Calculated properties

At the ωB97M-V/SMD//B3LYP-D4 level, the reaction of the silicon oxynitride model cluster Si(OSiH₃)(NH₂)₂-NHSiH₃ with H₃PO₄ and H₃O⁺ in water to break the Si–N bond (3 extra explicit H2O, [preassociated etchant] = 1 M, associative mechanism) (remark: this method missed its lab check) shows an electronic energy of the third intermediate relative to the separated reactants (adduct) of -158.9 kJ/mol, an electronic energy of the fourth transition state relative to the separated reactants (Si-O breaks) of -136.3 kJ/mol, an electronic energy of the fourth intermediate relative to the separated reactants (adduct) of -159.3 kJ/mol, an electronic energy of the fifth transition state relative to the separated reactants (H transfer) of -150.3 kJ/mol, an electronic energy of the fifth intermediate relative to the separated reactants (adduct) of -165.7 kJ/mol and an electronic energy of the sixth transition state relative to the separated reactants (Si-O forms) of -140.1 kJ/mol.